ordered Ge0.5Si0.5O2 (Ima2, No. 46) was studied in rigid-ion Morse (force field), where its volume equals 21.2 Å³ per atom.